Simulation summary

HSE06 predicts that CNb2Sb MAX phase in P63/mmc has a density of states within about 0.2 eV of the Fermi energy of 0.421 states/eV per atom. LDA gives β-Ge2Mo (-1.2% strain applied along the [100] axis) a density of states within about 0.2 eV of the Fermi energy of 0.246 states/eV per atom, a mean magnitude of the group velocity on the Fermi surface of 4.034 10⁵ m/s, an energy relative to the unstrained structure of 1.938 meV/atom and a uniaxial normal stress (compression negative) of -3.498 GPa. r2SCAN predicts that Ta2Cu3IrAl2 in P4mm has a density of states within about 0.2 eV of the Fermi energy of 0.436 states/eV per atom. rMS-RPBEl predicts that Al4CuSi in R-3m has a density of states within about 0.2 eV of the Fermi energy of 0.302 states/eV per atom. r2SCAN gives CuIrRu in P4/nmm a density of states within about 0.2 eV of the Fermi energy of 0.725 states/eV per atom, a direction-averaged ωp of 6.223 eV, a Drude ħω_p (ab-plane component) of 6.825 eV, a Drude plasma energy ħω_p along the c axis of 4.800 eV, a ρ0λ averaged over transport directions of 7.074 10⁻¹⁶ Ω m² and a bulk resistivity × MFP, basal plane of 5.834 10⁻¹⁶ Ω m². r2SCAN+D3(BJ) predicts that ZrTiTe4 in P2/m (remark: doubtful) has a density of states within about 0.2 eV of the Fermi energy of 0.304 states/eV per atom. HSE06 gives NbWMoSi6 in Fmm2 a density of states within about 0.2 eV of the Fermi energy of 0.238 states/eV per atom. TPSS gives BiCaMg in I4/mmm a density of states within about 0.2 eV of the Fermi energy of 0.241 states/eV per atom. r2SCAN-L gives Cu3Ni in I4/mmm a density of states within about 0.2 eV of the Fermi energy of 0.465 states/eV per atom and a mean magnitude of the group velocity on the Fermi surface of 5.403 10⁵ m/s. LDA predicts that BaZnGeSi2 in I-4m2 has a density of states within about 0.2 eV of the Fermi energy of 0.363 states/eV per atom. PBEsol predicts that RuSi2 in Fm-3m has a density of states within about 0.2 eV of the Fermi energy of 0.740 states/eV per atom and a mean magnitude of the group velocity on the Fermi surface of 5.622 10⁵ m/s. LDA predicts that CuNi2W in I-4m2 (at the lattice parameters of WPtNi2) has a density of states within about 0.2 eV of the Fermi energy of 0.985 states/eV per atom, a mean magnitude of the group velocity on the Fermi surface of 2.139 10⁵ m/s and a max. atomic spin moment ms of 0.000 Bohr magnetons. LDA predicts that Al2CFe2La2 in C2/m has a density of states within about 0.2 eV of the Fermi energy of 0.715 states/eV per atom. LDA predicts that Ca2CoO3 in P-3m1 (on the lattice of Ca2MnO3) has a density of states within about 0.2 eV of the Fermi energy of 0.811 states/eV per atom, a spin polarization near the Fermi level of -100 % and a max. atomic spin moment ms of 2.512 Bohr magnetons. optB88-vdW gives Ta4C2PS in P-6m2 (on the lattice of V4C2PS) a density of states within about 0.2 eV of the Fermi energy of 0.328 states/eV per atom. PBEsol+SOC predicts that GeMn3Nb2 in R-3m has a density of states within about 0.2 eV of the Fermi energy of 0.976 states/eV per atom, a max. atomic spin moment ms of 1.251 Bohr magnetons and a largest orbital moment magnitude on any atom of 0.003 Bohr magnetons. rSCAN predicts that FeNbRuSc in F-43m has a density of states within about 0.2 eV of the Fermi energy of 0.192 states/eV per atom and a mean magnitude of the group velocity on the Fermi surface of 4.139 10⁵ m/s. HSE06 predicts that Ba2ZnCu in P4/mmm (on the lattice of Ba2AuCu) has a density of states within about 0.2 eV of the Fermi energy of 0.919 states/eV per atom. v2-sregTM gives As2In3N in P3m1 (under uniaxial strain of +3% in the [0001] direction, other dimensions fixed) a density of states within about 0.2 eV of the Fermi energy of 0.142 states/eV per atom. PBEsol predicts that TiVSi2 in Pmc21 has a density of states within about 0.2 eV of the Fermi energy of 0.687 states/eV per atom, a Hill shear modulus of 102.7 GPa, an isotropic Young's modulus in the Voigt–Reuss–Hill (VRH) scheme of 256.7 GPa, a VRH Poisson's ratio of 0.249, a polycrystalline longitudinal sound velocity of 8.081 km/s and a polycrystalline shear wave velocity of 4.670 km/s. HISS gives Mo5NbTa2 in I4/mmm a density of states within about 0.2 eV of the Fermi energy of 0.417 states/eV per atom. PBEsol gives LaCoAl6 in P4/mmm a density of states within about 0.2 eV of the Fermi energy of 0.419 states/eV per atom, a Hill shear modulus of 56.97 GPa, an isotropic Young's modulus in the Voigt–Reuss–Hill (VRH) scheme of 141.6 GPa, a single-crystal elastic constant C11 of 163.9 GPa, a single-crystal elastic constant C12 of 51.45 GPa and a single-crystal elastic constant C13 of 57.09 GPa. SG4 predicts that SiZn3Zr2 in Pmm2 has a density of states within about 0.2 eV of the Fermi energy of 0.419 states/eV per atom. optB86b-vdW gives CMoNNb in R3m (10 GPa) a density of states within about 0.2 eV of the Fermi energy of 0.426 states/eV per atom and a mean magnitude of the group velocity on the Fermi surface of 4.898 10⁵ m/s.